Calculated properties

Within DFT (r2SCAN), tetragonal NdAg2Ge2 [#139] is found to have a mean on-site force constant Φ_ii of Nd of 77 N/m, a mean on-site force constant Φ_ii of Ag of 75 N/m and a mean on-site force constant Φ_ii of Ge of 125 N/m.
Cd2OTe [I-42d] was studied in DFT (r2SCAN), where its mean on-site force constant Φ_ii of Cd equals 97 N/m, its mean on-site force constant Φ_ii of O equals 133 N/m and its mean on-site force constant Φ_ii of Te equals 100 N/m.